Crystal; Symmetry; System; Method; Energy relative to the Cm order with 42% unlike pairs [meV/atom]
Nb3AsP2; Cm, No. 8; Cm configuration, 50% heteroatomic pairs; PET-OMAD-S (machine-learned potential); -2.185